When WCoY₂O₆ [R3̄, No. 148] (nonmagnetic calculation) is calculated with r²SCAN (remark: doubtful), the lattice constant c is 12.15 Å.
When NiPt₂Co₂Fe₅ [P4mm, No. 99] (-1.2% (100) biaxial strain) is calculated with GGA-PBEsol, the lattice constant c is 16.39 Å, the density is 11.91 g/cm³, the mean distance to the nearest neighbour is 2.483 Å, the shortest distance from Ni to its first shell of neighbours is 2.440 Å, the longest distance from Ni to its first shell of neighbours is 2.714 Å and the strain normal to the (100) plane is 1.153 %.
When KBa2O6I [R-3] (+0.8% uniaxial strain along [11-20]) is calculated with HSE (remark: doubtful: the cells may differ in a second way, such as a distortion that only some of them made, so their differences needn't come from the stated change), the lattice constant c is 14.70 Å, the shortest distance from Ba to its first shell of neighbours is 2.704 Å, the longest distance from Ba to its first shell of neighbours is 3.428 Å and the mean transverse strain is -0.309 %.
We ran r²SCAN on Cd3SnSeTe3 [R3m] (remark: doubtful) and found that its lattice constant c is 41.72 Å.
We ran r²SCAN on HgB₂GeO₆ [R3̄, No. 148] (-0.75% (112̄0) biaxial strain) and found that its lattice constant c is 15.42 Å, its density is 6.491 g/cm³, its mean distance to the nearest neighbour is 1.525 Å, its shortest distance from O to its first shell of neighbours is 1.374 Å, its longest distance from O to its first shell of neighbours is 1.377 Å and its strain normal to the (11-20) plane is 0.561 %.
When Cu₂NbTi₃ [P4/mmm, No. 123] (-1.2% (100) biaxial strain) is calculated with GGA-PBEsol, the lattice constant c is 8.863 Å, the density is 6.761 g/cm³, the mean distance to the nearest neighbour is 2.673 Å, the shortest distance from Ti to its first shell of neighbours is 2.632 Å, the longest distance from Ti to its first shell of neighbours is 3.229 Å and the strain normal to the (100) plane is 2.243 %.
When NiRh₄Sr₂P₃ [P4̄m2, No. 115] (-1% (100) biaxial strain) is calculated with GGA-PBEsol, the lattice constant c is 9.539 Å, the density is 7.566 g/cm³, the mean distance to the nearest neighbour is 2.491 Å, the shortest distance from Rh to its first shell of neighbours is 2.300 Å, the longest distance from Rh to its first shell of neighbours is 2.448 Å and the strain normal to the (100) plane is 1.122 %.
When Pd₂Ti [I4/mmm, No. 139] (-3% strain applied along the [100] axis) is calculated with r²SCAN, the lattice constant c is 8.662 Å, the density is 9.439 g/cm³, the mean distance to the nearest neighbour is 2.677 Å, the shortest distance from Pd to its first shell of neighbours is 2.677 Å, the longest distance from Pd to its first shell of neighbours is 3.361 Å and the mean transverse strain is 1.567 %. When unstrained Pd2Ti (MoSi2 type, I4/mmm) is measured, a = 3.24, c = 8.48 Å.
When AlRu₅Ti₄ [P4/mmm, No. 123] (-2.4% strain applied along the [100] axis) is calculated with r²SCAN, the lattice constant c is 15.30 Å, the density is 8.561 g/cm³, the mean distance to the nearest neighbour is 2.611 Å, the shortest distance from Ru to its first shell of neighbours is 2.588 Å, the longest distance from Ru to its first shell of neighbours is 2.682 Å and the mean transverse strain is 0.519 %.
When BeHg5S4Te2 [P3m1] is calculated with r²SCAN (remark: doubtful), the lattice constant c is 21.01 Å.
We ran GGA-PBEsol on SrAl2 [P6/mmm] (remark: doubtful) and found that its lattice constant c is 4.147 Å.
When NpBr4 [I41/amd] (+1.5% biaxial strain in the (100) plane) is calculated with GGA-PBEsol, the lattice constant c is 8.033 Å, the density is 6.053 g/cm³, the mean distance to the nearest neighbour is 2.777 Å, the shortest distance from Np to its first shell of neighbours is 2.764 Å, the longest distance from Np to its first shell of neighbours is 3.033 Å and the strain normal to the (100) plane is -0.367 %.